DFT results

At the PBEsol ΔSCF on r2SCAN+rVV10 geometries level, an I atom (bonded to Si) of intact adsorbed SiI4 on clean Si-Co-Si trilayer-terminated CoSi2(111) (θ = 0.91 nm⁻²) (remark: its lab check passed, but had no case like this; at best metastable, as a reacted form is lower; a charge-transfer final state, so the main line may lie higher) shows a core-level I 3d5/2 binding energy (from the Fermi level, calibrated to one measured line) of 619.49 eV.
According to LAK with a full core hole on r2SCAN geometries, an O atom (neighbours Zn at 1.93 Å (which has 4 O), Zn at 1.97 Å (4 O), Zn at 2.02 Å (4 O), Ga at 2.07 Å (5 O)) in Ga-Zn-O in the amorphous phase (Ga:Zn at. ratio 1:2) (quenched, defect-free, sample ID 7, 1 eV broadening applied, energy calibrant: measured ZnO peak) (remark: not checked against measurements; a learned potential made the glass) has a peak cross-section of the O K-edge absorption (1st of 2 peaks) of 1.16 Mb and a peak cross-section of the O K-edge absorption (2nd of 2 peaks) of 0.61 Mb.